DFT results

- hexagonal FeRhO3 (P6_3/mmc, No. 194): PBE0 cell volume per atom 10.6 Å3/atom
- cubic Sr8ScHfV6O24 (Pm-3m, No. 221): DFT-r2SCAN cell volume per atom 11.9 Å3/atom
- monoclinic Sc2Ta2N (C2/m, No. 12): DFT-r2SCAN cell volume per atom 16.7 Å3/atom
- monoclinic BiCoGeO5 (P2_1/c, No. 14): r²SCAN+U+rVV10 cell volume per atom 11.8 Å3/atom